Computed values

cleavage of the W(OH)2–O bond in gas-phase WO(OH)2
functional: B2GP-PLYP-D3(BJ)//ωB97X-D3(BJ)
remark: not checked against measurements; a ground state's spin is unsure
bond dissociation energy at 0 K: 7.71 eV